Formula	System	Method	Remark	Result
otherwise H-passivated Si(110) surface	reaction SiH2Cl2(g) → SiH2Cl* + Cl* (dissociative adsorption; SiH2Cl goes to the Ge atom and Cl to the Si atom) at two bonded surface atoms (bare Si and bare Ge), 1.25 nm² cell	r²SCAN+rVV10	-	R(Si-Ge) in the transition-state geometry, new bond 2.82 Å; R(Cl-Si) in the transition-state geometry, new bond 2.31 Å; TS bond length of the Si–Cl bond that is cleaved 2.27 Å; lower-bound estimate of the transition structure's imaginary frequency 74 cm^-1
clean, fully strained Si₀.₇₅Ge₀.₂₅(001)-2×1, lattice-matched in plane to Si (strain −1.0%)	reaction SiH3CH3(g) → SiH2CH3* + H* (dissociative adsorption; SiH2CH3 goes to the Ge atom and H to the Si atom) at the two atoms of one dimer (bare Si and bare Ge), 2.36 nm² cell	r²SCAN+rVV10	one random arrangement of the alloy	R(Si-Ge) in the transition-state geometry, new bond 2.74 Å; R(H-Si) in the transition-state geometry, new bond 1.56 Å; TS bond length of the Si–H bond that is cleaved 1.85 Å; lower-bound estimate of the transition structure's imaginary frequency 203 cm^-1